Simulation summary

crystal; symmetry; case; theory; remark; result
β-tin-type InSb; -; -; PBE; doubtful; ΔE relative to the ZB phase 122.3 meV per atom
Ge2N2O; Cmc21; -; LDA; -; computed E_gap 2.8 eV
CaHf2O6Sr; I-42m, No. 121; -; optB88-vdW; -; me* 0.86 m_e
Hf3Mn2AlC5; P63/mmc; -; PBE; -; highest spin moment of any atom 1.290 μ_B
O14ScTa2Y5; C2/m, No. 12; -; PBEsol; -; mean bond length between the Sc site and its 8 nearest neighbours 2.420 angstrom
Al2As2InSb; Cm, No. 8; with the lattice vectors of GaAl2As2Sb; PBE; -; "average nearest-neighbor distance 2.490 angstrom; mean bond length between the In site and its 4 nearest neighbours 2.658 angstrom"
Al2Mg3O6; R3m, No. 160; (0001)-plane biaxial strain: +0.8%; PBEsol; -; out-of-plane strain ε⊥ for the (0001) orientation -0.570 %
C7Ta4Ti2W; Cm, No. 8; (001)-plane biaxial strain: -1.6%; PBE; -; computed E_gap 0.0 eV
AlIn3N6Sc2; Pm, No. 6; [100] axis strained uniaxially by +2%; HSE06; -; computed E_gap 2.7 eV
HfPbSi2O8; Pmmm; -; PBE; -; directional harmonic mean hole mass ⟨1/mh*⟩⁻¹ 2.195 m_e
half-Heusler PdSbSc; -; -; PBEsol; -; wavenumber of the lowest-lying optical phonon at the Brillouin zone centre (negative if imaginary) 174.2 cm⁻¹
B3AlP3Sb; Amm2; -; PET-MAD-S 1.6 (machine-learned potential); -; wavenumber of the lowest-lying optical phonon at the Brillouin zone centre (negative if imaginary) 77.50 cm⁻¹